Computed values

compound, space group, case, theory, remark, result
C₆F₈O₄, P-1, [100] axis strained uniaxially by -3%, HSE06+D3, -, a 4.341 angstrom; cell length b 5.515 angstrom; lattice constant c 9.856 angstrom; density 2.170 g/cm^3; mean nearest-neighbor separation 1.301 angstrom; minimum distance from O to its nearest neighbors 1.195 angstrom
HgGaBr₄, P-1, "biaxial ε∥ = +3%, (001) plane", GW (G0W0@PBE), -, calculated minimum direct energy gap 4.273 eV
KAg₃S₂, R-3m, -, HSE06, doubtful, calculated E_gap 0.62 eV
TiFeNiZn, F-43m, -, PET-OMat-S (machine-learned potential), -, polycrystalline P-wave velocity 5.896 km s⁻¹; aggregate shear-wave velocity VS 3.155 km s⁻¹; Debye temperature from elastic constants 453.0 K
Au₄ZrS₄, I-42m, -, SevenNet-0 (machine-learned potential), without LO-TO splitting, maximum zone-center phonon frequency (no LO-TO splitting) 294 cm⁻¹
V₄Pd₄AgAu₃, C2, "biaxial ε∥ = -0.5%, (001) plane", PBEsol, doubtful, a 9.079 angstrom; cell length b 8.200 angstrom; lattice constant c 4.764 angstrom; density 12.63 g/cm^3; mean nearest-neighbor separation 2.688 angstrom; minimum distance from V to its nearest neighbors 2.692 angstrom
Nb₄TeS₇, P3m1, "+3.38% shear, axes [11-20] and [0001]", GFN1-xTB (tight binding), doubtful: it relaxed to a cell whose proportions differ from the given one's by over 8%, density of states within about 0.4 eV of the Fermi energy 0.888 states/eV per atom; strain-induced change in total energy -21.96 meV per atom; shearing stress (τ) 1.103 GPa
AlVNb₂O₈, Cm, ferromagnetic, HSEsol, -, largest single-site spin moment (m_max) 1.815 Bohr magnetons
MnPd, P4/mmm, "biaxial ε∥ = +3%, (001) plane", r2SCAN, not the ground state; doubtful: it relaxed to a cell whose proportions differ from the given one's by over 8%, net spin moment 2.30 μB per atom
Cd₄SnSiO₈, P2/m, -, r2SCAN, -, volume per atom 11.9 Å^3/atom
Mn5Fe, Cm, -1.6% biaxial strain in the (100) plane, r2SCAN, -, volume per atom 10.1 Å^3/atom
Pt₄Cu₃Al, I4/mmm, -, PBEsol, -, density of states within about 0.2 eV of the Fermi energy 0.392 states/eV per atom